With r2SCAN, we obtain for Ce2H4Se(0001) surface (R-3m) a γ_surf of 0.81 J/m2. With r2SCAN, we obtain for the (112) surface of monoclinic TlGaSe2 (C2/c) (remark: perhaps lowered by a distortion) a γ_surf of 0.25 J/m2. With r2SCAN, we obtain for Pt8CrO32S7(100) surface (P-4) (spin-restricted) (remark: may be polar) a γ_surf of 0.82 J/m2. Calculations on GaCr4C2As(0001) surface (P63/mmc) with r2SCAN yield a γ_surf of 1.07 J/m2. Calculations on Ga4Mg7(11-21) surface (P-6m2) with r2SCAN yield a γ_surf of 0.80 J/m2. With r2SCAN+rVV10, we obtain for the (101) surface of Na2CdTe2 (Ibam) a γ_surf of 0.36 J/m2. With r2SCAN, we obtain for Ag2BaSe2(100) surface (I41/amd) a γ_surf of 0.28 J/m2. With r2SCAN, we obtain for the (10-10) surface of LuTa7O19 (P-6c2) a γ_surf of 1.21 J/m2. Calculations on KRb2P(100) surface (F-43m) with r2SCAN yield a γ_surf of 0.24 J/m2. Calculations on In3Pt2Sc3(11-21) surface (P-62m) with r2SCAN yield a γ_surf of 1.22 J/m2. Calculations on the (130) surface of Y3CuTe5 (Cmcm) with r2SCAN yield a γ_surf of 0.36 J/m2. Calculations on Cu2BaTe2(101) surface (I4/mmm) with r2SCAN+rVV10 yield a γ_surf of 0.47 J/m2. With r2SCAN, we obtain for Co2CrVSi2(013) surface (P21/m) a γ_surf of 2.49 J/m2. Calculations on the (201) surface of Sn2ClF3 (P213) with r2SCAN yield a γ_surf of 0.27 J/m2. Calculations on Fe9Si(11-26) surface (R-3m) with r2SCAN yield a γ_surf of 2.58 J/m2. Calculations on CsCl-type SrTe(321) surface with r2SCAN+rVV10 yield a γ_surf of 0.48 J/m2.